SiO₂ in a low-density amorphous state, one He atom, at the migration bottleneck of one glass model, centred 3.31 Å from the nearest atom before gas insertion, tightest contact 3.30 Å from guest He to host O by r2SCAN+rVV10 (remark: the glass is a bond-switching model; the top is approximate, as no saddle converged) => hopping distance for the barrier crossing 3.0 angstrom, largest net host-atom displacement for the hop across the barrier 0.1 angstrom, single-hop migration barrier from the shallower site (coarser settings) 0.00 eV, energy barrier for that single jump from its lower-energy side at coarser settings 0.01 eV